Computed values

Ca2Co2CSi (No. 12) | HSE06 | atomic volume: 16.8 A^3/atom
CaSrAgGa (No. 216) | r2SCAN | electron-phonon coupling constant λ: 0.498 | electron mean free path λ (300 K): 4.963 nm
Pd2Cl5F3 (No. 8) | WC | computed E_g: 0.00 eV
ordered Ba1.5Sr0.5GeS4 (No. 6) | r2SCAN (remark: doubtful) | average electron effective mass: 0.74 m0